Formula  Space group  Method  ΔH_mix relative to Hf3W3Sb2 (R32) and Hf3W3Bi2 (R32) [meV/atom]
Hf3W3BiSb  R3  PET-OMAD-S (machine-learned potential)  2.707